First-principles data

Q: What does TASK give for O on C's site near the interface of nitrided SiO2 on the polar faces of 4H-SiC (interface 1, nitrided SiO$_{2}$ against the Si face ((0001)) of 4H-SiC, 0.9 Å into the 4H-SiC) (remark: one site in one model; the same calculation in HSE06 missed its lab check)?
A: The transition level above valence band of 4H-SiC (+2/+1) is 1.65 eV and the transition level above valence band of 4H-SiC (+1/0) is 1.82 eV.